Simulation summary

PBE+U gives CuLa4NiO8 in Cmmm a largest single-site spin moment (m_max) of 1.505 μB.
PBE predicts that S_i⁰ in ordered Mg0.75Cd0.25S in Pm-3m (simulation box of 32 atoms) has a largest displacement of a host atom of 0.979 Å.